Calculated properties

* Li2PtAl3O6 (R-3m): DFT (PBEsol) atomic volume 8.8 Å3/atom
* Hf2TaO2N3 (Cmcm): DFT (r2SCAN) ΔEf -2.41 eV per atom